Computed values

Crystal, Case, Method, Remark, "σp (direct multiphonon, 300 K, q = -2) [cm²]"
baddeleyite-type HfO2, "complex of the Hf vacancy and interstitial H, total magnetization (μB): 0 for q = -1, 1 for q = -2, metastable minimum for q = -2", DD-r2SCAN + one-dimensional multiphonon theory with HSE06 coupling, "one charge is never the lowest (negative U); the carrier changes its orbital on the way; one vibration describes it poorly; the host also self-traps holes; other routes probably dominate; such values missed their lab check badly, and real capture can be far faster", 9.9e-21